First-principles data

Q: What does r2SCAN+rVV10 give for Mg2CdZnS4 (#121)?
A: The formation energy is -1.26 eV per atom.

Q: What does r2SCAN+rVV10 give for BaLaCuTe3 (#62)?
A: The shear modulus is 19 GPa and the Young's modulus is 50 GPa.

Task: estimate the r²SCAN result for a (131)-oriented W3B surface (#63).
Answer: surface energy 3.34 J/m²

Task: estimate the a fit to the RPA's screening (on r2SCAN's bands) result for HgGa4Sb4Te (R3m).
Answer: inverse range of the screening 1.14 Å⁻¹

Task: estimate the r²SCAN result for Th5Si4 (#92).
Answer: computed band gap 0.00 eV

Q: What does RPBE give for a (11-20)-oriented Zn5Se4S surface (#160) (remark: relaxed again to a volume 9% larger than its try's)?
A: The adsorption energy of H by RPBE is 1.74 eV.

Task: estimate the r²SCAN result for La4O (P-43m) (no spin).
Answer: formation energy -1.12 eV per atom

Task: estimate the r²SCAN result for hexagonal GST-147.
Answer: electronic permittivity by r2SCAN 41.82

Q: What does r²SCAN give for Y2AlH2 (#139)?
A: The formation energy is -0.67 eV per atom.

Q: What does HSEsol give for Pb7AuSn8Te16 (Cm) (no spin)?
A: The formation energy is -0.31 eV per atom.

Task: estimate the r²SCAN result for a (041)-oriented Zr2Cu2Si3 surface (#63).
Answer: surface energy 1.59 J/m²

Q: What does r²SCAN give for La10Bi8O27 (P1)?
A: The shear modulus is 29 GPa and the Young's modulus is 75 GPa.

Q: What does r²SCAN give for the (0001) surface of corundum-type Mg4Ta2O9 (P-3c1)?
A: The adsorption energy of O by the try's functional is 3.43 eV.

Task: estimate the r2SCAN+rVV10 result for CuSn15Te16 (R3m).
Answer: density 6.40 g/cm³, energy above competing phases 16 meV/atom, cohesive energy 3.26 eV/atom and states at Fermi level 0.24 per eV per atom

Task: estimate the r²SCAN result for C15 Laves phase CeIr2.
Answer: volume 18.2 Å³ per atom

Task: estimate the r²SCAN result for Fe5B2 (#65).
Answer: largest atomic moment 2.84 μB, magnetisation 2.09 T, size of the spin polarisation at Fermi level 9 % and lead of parallel spins over the best other order 32 meV per magnetic atom

Task: estimate the the study of a defect in HSE06 (with r2SCAN+rVV10's lattice and size correction) result for a Mg interstitial (Mg(i)) in Cu2Ga2Te3S (#5).
Answer: defect's donor level by HSE06, below the conduction-band bottom 0.82 eV and defect's deepest level by HSE06, from the nearer band edge 0.74 eV

Q: What does r²SCAN give for the (100) surface of Na4BaGe2Si10B2O30 (P-1)?
A: The ionization potential is 5.83 eV.

Q: What does r²SCAN give for a (100)-oriented Ta4GaB surface (#124)?
A: The work function is 4.44 eV.

Task: estimate the r²SCAN result for RhRuS4 (P21/c).
Answer: largest atomic moment 0.41 μB, magnetisation 0.00 T, size of the spin polarisation at Fermi level 0.00 % and lead of parallel spins over the best other order -4 meV per magnetic atom

Q: What does r²SCAN give for interstitial C in CoAl5 (I4/mcm)?
A: The binding energy of one added C atom is -0.78 eV, the volume that one added C atom takes up is 3.5 Å³ and the change of the cell's net moment with one C atom added is 0.00 μB.

Q: What does r²SCAN give for a (210)-oriented ScNiB2 surface (#62) (no spin)?
A: The work function is 4.23 eV.

Q: What does HSE06 give for Pb7CdTi8O24 (Pm-3m)?
A: The volume is 12.0 Å³ per atom.

Task: estimate the r2SCAN+rVV10 result for GeSi3 (#115).
Answer: shear modulus 66 GPa and Young's modulus 160 GPa